DFT results

We ran r2SCAN+rVV10 on the reaction SiH3CH3(g) → SiH2CH3* + H* (dissociative adsorption) at two neighbouring top atoms (bare Si and bare Si) on Si(111) surface with all other surface sites capped by H (1.15 nm² supercell) and found that its Si–Si distance for the bond formed in the reaction, in the product is 2.35 Å and its bond distance of the new H-Si bond in the product state is 1.49 Å.